DFT results

Calculations on cubic Cs2Sn2O3 (space group I213, No. 199) with r2SCAN+rVV10, calibrated yield a ¹¹⁹Sn isomer shift of 2.18 mm/s.